DFT results

orthorhombic HfO2 (space group Pca2_1), W in an interstitial position by DFT-r2SCAN -> Bader charge of the W atom (defect charge 0) 0.94 e
monoclinic ZrO2 (space group P2_1/c), substitutional W on the Zr site by DFT-r2SCAN -> Bader charge of the W atom (defect charge +2) 3.15 e, Bader charge of the W atom (defect charge +1) 2.82 e, Bader charge of the W atom (defect charge 0) 2.48 e, Bader charge of the W atom (defect charge -1) 2.22 e, Bader charge of the W atom (defect charge -2) 1.96 e
4H-SiC (space group P6_3mc), substitutional W on the C site, substitutional site 2b, coordination number 4 with Si ligands, mean bond length at the site 1.88 Å by DFT-r2SCAN -> Bader charge of the W atom (defect charge +3) 0.23 e, Bader charge of the W atom (defect charge +2) -0.04 e, Bader charge of the W atom (defect charge +1) -0.48 e, Bader charge of the W atom (defect charge 0) -0.69 e, Bader charge of the W atom (defect charge -1) -0.51 e
rhombohedral Pb2ZrTiO6 (space group R3m), W in an interstitial position by DFT-r2SCAN (remark: this charge state isn't settled) -> Bader charge of the W atom (defect charge +4) 2.29 e, Bader charge of the W atom (defect charge +3) 1.99 e